Simulation summary

When the gas-phase dissociative ionization e⁻ + SiH2(OMe2) → SiH(OMe2)⁺ + H + 2 e⁻ is calculated with ωB97M-V//ωB97X-D3(BJ) (remark: not checked against measurements), the thermochemical threshold energy at 0 K is 9.12 eV.
We ran r2SCAN+rVV10 on single Co atom on a pristine 2D GaS sheet, one monolayer thick and freestanding (at the transition state for passing through) and found that its deformation energy of the sheet is 0.83 eV.
When the Ge vacancy at the 30° Shockley partial in Ge (space group Fd-3m) (Burgers vector 1/6⟨112⟩, line along ⟨110⟩, glide plane (111), core structure: glide set, with its core atoms paired along the line, one defect per 16.1 Å of line) is calculated with r2SCAN meta-GGA (remark: not checked against measurements), the transition level above the bulk valence band (0/-1, at the core) is 0.15 eV, the transition level above the bulk valence band (0/-1, in the bulk) is 0.12 eV and the transition level above the bulk valence band (-1/-2, in the bulk) is 0.20 eV.
We ran HSE06 hybrid DFT on N on O's site next to a vacancy of Zn in wurtzite ZnO (space group P63mc) (charge +1, spin 1, about C1 symmetry) and found that its net spin on all the N atoms is 0.87 electrons, its net spin on all the O atoms is 0.96 electrons and its net spin on all the Zn atoms is 0.17 electrons.
We ran r2SCAN+rVV10 on a free-standing HfO2 slab (parent phase: polar orthorhombic Pca21, orientation: (011), cation layers: 8) (polar axis c, with 3 × (O added as a peroxide) on each face per 37 Å² cell) (remark: not checked against measurements; the k-mesh can miss a band edge) and found that its electron affinity (from the bulk band edge, polarization's positive face) is 2.84 eV and its electron affinity (from the bulk band edge, polarization's negative face) is 4.08 eV.
We ran r2SCAN+rVV10//rev-vdW-DF2 on the loss of one O atom from adsorbed CH3CO to the Rh(211) surface, leaving CH3C* and O* (remark: the same calculation in rev-vdW-DF2 missed its lab check; the slab's lower magnetic state isn't used) and found that its activation barrier from the adsorbed reactant is 0.79 eV.
When an O atom (bonded to 1 In, 1 Ga and 2 Zn; 3.10 Å from the defect) at interstitial H (charge -1; as a hydroxyl; nearest metals Zn at 2.4 Å, Zn at 2.6 Å, Ga at 2.7 Å, In at 2.8 Å and In at 2.8 Å) in amorphous indium gallium zinc oxide with an atomic ratio of In:Ga:Zn = 4:2:3 is calculated with r2SCAN meta-GGA (remark: such values missed their lab check; a learned potential made the glass; metals trap two of the electrons, and in HSE06 such forms are almost never as stable as charge +1), the quadrupole coupling C_Q of ¹⁷O is 2.37 MHz and the field-gradient asymmetry η is 0.81.
We ran r2SCAN meta-GGA on Y3AlC3 (space group Pmma) (r2SCAN structure, axes b < a < c) (remark: without dispersion, so weakly bound layers or chains may lie too far apart) and found that its mean Fermi velocity is 5.27 ×10⁵ m/s.
When initially bare bixbyite In2O3(111), after replacing 6.8 O per nm² by S (1.78 nm² cell) is calculated with r2SCAN+rVV10, the highest occupied level of the slab's upper half (relative to vacuum) is -6.61 eV and the lowest unoccupied level of the slab's upper half (relative to vacuum) is -4.55 eV.
We ran r2SCAN+rVV10 on Ca-substituted polar orthorhombic Hf0.5Zr0.5O2 with Ca on 3.12% of cation sites and 1.56% of the O sites vacant to compensate it ((111) film at -3% biaxial strain, one quasi-random Zr16Hf15CaO63 cell, single domain, axis 1 the long one and 3 along the polarization as counted from fluorite) (remark: not checked against measurements) and found that its piezoelectric constant d33,f of a clamped film (along its normal) is -5.48 pm/V.
We ran PBEsol (partly with r2SCAN force constants) + T-matrix and Boltzmann transport on Re at a substitutional site (ReC) in C (space group Fd-3m) (charge -1, no free-carrier scattering) (remark: the same calculation in r2SCAN missed its lab check on dopants that give free carriers; rough, as it's largely extrapolated to long waves; from a small supercell, whose images affect the defect strongly) and found that its lattice thermal conductivity at 300 K (1e21 defects/cm³) is 85.9 W/(m K).
When an O atom (bonded to 1 In, 1 Ga and 2 Zn; 2.87 Å from the defect) at an O vacancy holding two H (charge +2; as one H on metal and a hydroxyl; the missing O was bonded to 3 Ga; nearest metals Ga at 1.6 Å, Ga at 2.1 Å, Ga at 2.7 Å, Ga at 2.9 Å and In at 3.4 Å) in melt-quenched amorphous InGaZnO4 (quench rate 3 K/ps) is calculated with r2SCAN meta-GGA (remark: not checked against measurements; a learned potential made the glass; includes a lasting rearrangement of the glass; without the cell's charged background, about 0.2 eV higher per unit of positive charge; with the core hole its sign may differ), the initial-state O 1s binding-energy shift (relative to its element's mean in the defect-free film) is 0.14 eV and the initial-state O 1s binding-energy shift (relative to the same atom without the defect) is -0.03 eV.
We ran r2SCAN meta-GGA on a Ru interstitial (Ru_{i}) in tetragonal ZrO2 (remark: the spin is unsure; a lower state may be missing) and found that its unpaired electrons (charge +5) is 1, its unpaired electrons (charge +4) is 0.0, its unpaired electrons (charge +3) is 1, its unpaired electrons (charge +2) is 0.0 and its unpaired electrons (charge 0) is 0.0.
When the gas-phase reaction BMe(NH2)2 → B(NH2)2 + Me is calculated with a collision-limit estimate on ωB97M(2)//PBE0-D3(BJ) (remark: not checked against measurements), the log10 of an upper bound on the high-pressure rate constant in s⁻¹ (200 °C) is -30.4, the log10 of an upper bound on the high-pressure rate constant in s⁻¹ (300 °C) is -21.9 and the log10 of an upper bound on the high-pressure rate constant in s⁻¹ (400 °C) is -15.8.
When the gas-phase reaction SiH(NMe2)3 → SiH(NMe2)2 + NMe2 is calculated with a collision-limit estimate on PBE0-D3(BJ) (remark: not checked against measurements), the log10 of an upper bound on the high-pressure rate constant in s⁻¹ (200 °C) is -21.3, the log10 of an upper bound on the high-pressure rate constant in s⁻¹ (300 °C) is -14.0 and the log10 of an upper bound on the high-pressure rate constant in s⁻¹ (400 °C) is -8.9.
We ran r2SCAN meta-GGA on an O atom (bonded to 2 In and 2 Zn; 3.24 Å from the defect) at an O vacancy (charge 0; the missing O was bonded to 2 In and 2 Zn; nearest metals In at 1.4 Å, Zn at 2.1 Å, In at 2.7 Å, Zn at 3.2 Å and Zn at 3.3 Å) in amorphous In-Zn oxide (In:Zn = 1:3) (remark: not checked against measurements; a learned potential made the glass; includes a lasting rearrangement of the glass; with the core hole its sign may differ) and found that its initial-state O 1s binding-energy shift (relative to its element's mean in the defect-free film) is 0.54 eV and its initial-state O 1s binding-energy shift (relative to the same atom without the defect) is -0.04 eV.